Calculated properties

When Na2Sn2Se3 (space group C2/c, #15) is calculated with r²SCAN+rVV10, the ρ is 4.48 g/cc and the atomization energy per atom is 3.27 eV atom⁻¹.
When Ba8Zr7WO24 (space group Pm-3m, #221) is calculated with r²SCAN0, the ρ is 6.61 g/cc and the formation energy ΔE_cp relative to the most competing phases is 21 meV/atom.
We ran r2SCAN on népouite (Ni3Si2O5(OH)4) (space group P31m, #157) and found that its ρ is 3.58 g/cc, its formation energy ΔE_cp relative to the most competing phases is -12 meV/atom and its atomization energy per atom is 5.01 eV atom⁻¹.
We ran r2SCAN on TmHfN2 (space group P4/mmm) and found that its ρ is 12.52 g/cc, its formation energy ΔE_cp relative to the most competing phases is 57 meV/atom and its density of states at the Fermi level is 0.19 per eV per atom.
When HfTaN (space group P3m1, #156) is calculated with r2SCAN, the ρ is 14.50 g/cc, the formation energy ΔE_cp relative to the most competing phases is 78 meV/atom, the atomization energy per atom is 7.57 eV atom⁻¹ and the density of states at the Fermi level is 0.20 per eV per atom.
When Sr2CaF6 (space group Immm, #71) is calculated with r2SCAN, the ρ is 3.99 g/cc, the formation energy ΔE_cp relative to the most competing phases is 12 meV/atom and the atomization energy per atom is 5.45 eV atom⁻¹.
When LaGd7Nb8O32 (space group C2) is calculated with r2SCAN, the ρ is 6.72 g/cc, the formation energy ΔE_cp relative to the most competing phases is 3 meV/atom and the atomization energy per atom is 7.05 eV atom⁻¹.
When TaCuGa2 (space group P4/mmm, #123) is calculated with r2SCAN, the ρ is 10.95 g/cc, the formation energy ΔE_cp relative to the most competing phases is 41 meV/atom, the atomization energy per atom is 4.58 eV atom⁻¹ and the density of states at the Fermi level is 0.20 per eV per atom.
When Zr2Sn (space group I4/mmm) is calculated with r2SCAN, the ρ is 7.29 g/cc, the formation energy ΔE_cp relative to the most competing phases is 34 meV/atom, the atomization energy per atom is 5.41 eV atom⁻¹ and the density of states at the Fermi level is 0.66 per eV per atom.
When orthorhombic ZnSiN2 (space group Pna21, #33) is calculated with r²SCAN+rVV10, the ρ is 4.94 g/cc, the formation energy ΔE_cp relative to the most competing phases is -212 meV/atom and the atomization energy per atom is 5.05 eV atom⁻¹.
We ran r2SCAN on Ta2NiGa3 (space group P63/mmc, #194) and found that its ρ is 12.13 g/cc, its atomization energy per atom is 5.24 eV atom⁻¹ and its density of states at the Fermi level is 0.324 per eV per atom.
When Ba4Ir6O19 (space group I23) is calculated with r2SCAN, the ρ is 7.94 g/cc, the formation energy ΔE_cp relative to the most competing phases is -9 meV/atom, the atomization energy per atom is 5.19 eV atom⁻¹ and the density of states at the Fermi level is 0.28 per eV per atom.
In the lab, BaSnO3 (cubic perovskite, Pm-3m) shows a density of 7.23 g/cm³ (calculated from measured lattice constant). When BaSnO3 (space group C2/c, #15) is calculated with r2SCAN, the ρ is 5.07 g/cc, the formation energy ΔE_cp relative to the most competing phases is 223 meV/atom and the atomization energy per atom is 5.00 eV atom⁻¹.
When Al31Sn (space group Pm-3m, #221) is calculated with r2SCAN, the ρ is 3.02 g/cc, the formation energy ΔE_cp relative to the most competing phases is 34 meV/atom and the density of states at the Fermi level is 0.36 per eV per atom.
We ran r²SCAN+U on SrCu4F12 (space group C2/m) and found that its ρ is 4.24 g/cc and its formation energy ΔE_cp relative to the most competing phases is 22 meV/atom.
Experimentally, OsS2 (Pa-3) has a cohesive energy of 5.11 eV per atom (heats of formation). Experimentally, OsS2 (cubic, Pa-3) has a density of 9.47 g/cm³. When OsS2 (space group Pnnm, #58) is calculated with r2SCAN, the ρ is 9.06 g/cc, the formation energy ΔE_cp relative to the most competing phases is 27 meV/atom and the atomization energy per atom is 5.15 eV atom⁻¹.
We ran r2SCAN on Sc2NiSi3 (space group P21/m) and found that its ρ is 4.23 g/cc, its formation energy ΔE_cp relative to the most competing phases is 87 meV/atom, its atomization energy per atom is 5.17 eV atom⁻¹ and its density of states at the Fermi level is 0.41 per eV per atom.
We ran r²SCAN+rVV10 on CdZnS2 (space group P-4m2, #115) and found that its ρ is 4.56 g/cc, its formation energy ΔE_cp relative to the most competing phases is 18 meV/atom and its atomization energy per atom is 3.15 eV atom⁻¹.
When LaCu5Si3 (space group Cmcm, #63) is calculated with PBEsol, the ρ is 6.72 g/cc, the formation energy ΔE_cp relative to the most competing phases is 57 meV/atom and the density of states at the Fermi level is 0.38 per eV per atom.
Experiment gives MgO2 (Pa-3) a density of 3.3 g/cm³ and a cohesive energy of 303.6 kcal/mol (single crystal, atomization enthalpy at 298.15 K). We ran r2SCAN on cubic MgO2 and found that its ρ is 3.31 g/cc, its formation energy ΔE_cp relative to the most competing phases is 121 meV/atom and its atomization energy per atom is 4.33 eV atom⁻¹.
When Cd4Te3S (space group Pmm2, #25) is calculated with r²SCAN+rVV10, the ρ is 5.62 g/cc, the formation energy ΔE_cp relative to the most competing phases is 21 meV/atom and the atomization energy per atom is 2.55 eV atom⁻¹.
We ran r2SCAN on KPdSn3 (space group I4mm, #107) and found that its ρ is 6.16 g/cc, its formation energy ΔE_cp relative to the most competing phases is 16 meV/atom, its atomization energy per atom is 3.26 eV atom⁻¹ and its density of states at the Fermi level is 0.45 per eV per atom.
When SmBi3O6 (space group Pa-3) is calculated with r2SCAN, the ρ is 8.26 g/cc and the formation energy ΔE_cp relative to the most competing phases is 59 meV/atom.
Experiment gives Zr2SnC (P63/mmc) a density of 7.2 g/cm³ (theoretical density from lattice parameters). We ran r²SCAN+rVV10 on Zr2SnC MAX phase and found that its ρ is 7.25 g/cc, its atomization energy per atom is 6.70 eV atom⁻¹ and its density of states at the Fermi level is 0.389 per eV per atom.
When Rh2Cd2B (space group Cmcm, #63) is calculated with r2SCAN, the ρ is 10.15 g/cc, the formation energy ΔE_cp relative to the most competing phases is -22 meV/atom, the atomization energy per atom is 4.17 eV atom⁻¹ and the density of states at the Fermi level is 0.32 per eV per atom.
When MnCoGa (space group P-3m1, #164) is calculated with r2SCAN, the ρ is 7.99 g/cc, the formation energy ΔE_cp relative to the most competing phases is 24 meV/atom, the atomization energy per atom is 3.83 eV atom⁻¹ and the density of states at the Fermi level is 0.51 per eV per atom.
When TlYTe4 (space group P4/nbm) is calculated with r²SCAN+rVV10, the ρ is 6.76 g/cc, the formation energy ΔE_cp relative to the most competing phases is 8 meV/atom and the atomization energy per atom is 3.61 eV atom⁻¹.
When Ba2Pd3 (space group Cmce) is calculated with r2SCAN, the ρ is 7.75 g/cc, the formation energy ΔE_cp relative to the most competing phases is -2 meV/atom, the atomization energy per atom is 3.90 eV atom⁻¹ and the density of states at the Fermi level is 0.22 per eV per atom.
When In18VMo2O36 (space group P1, #1) is calculated with r2SCAN, the ρ is 6.85 g/cc, the formation energy ΔE_cp relative to the most competing phases is 59 meV/atom and the atomization energy per atom is 4.69 eV atom⁻¹.
We ran r2SCAN on Gd2Hg (space group I4/mmm, #139) and found that its ρ is 9.98 g/cc, its formation energy ΔE_cp relative to the most competing phases is -51 meV/atom, its atomization energy per atom is 3.25 eV atom⁻¹ and its density of states at the Fermi level is 0.59 per eV per atom.
When Ca2Nb8O11 (space group I4/mmm) is calculated with r2SCAN, the ρ is 6.10 g/cc, the formation energy ΔE_cp relative to the most competing phases is 126 meV/atom, the atomization energy per atom is 6.60 eV atom⁻¹ and the density of states at the Fermi level is 0.36 per eV per atom.
When CsNi2As2 (space group C2/m, #12) is calculated with r2SCAN, the ρ is 5.72 g/cc, the formation energy ΔE_cp relative to the most competing phases is -54 meV/atom, the atomization energy per atom is 3.62 eV atom⁻¹ and the density of states at the Fermi level is 0.32 per eV per atom.